Simulation summary

Crystal, Space group, Theory, Remark, Energy of formation [eV per atom]
InGa2AlAsN3, Cm, LDA, doubtful: it includes the strain energy of another functional's geometry, -0.4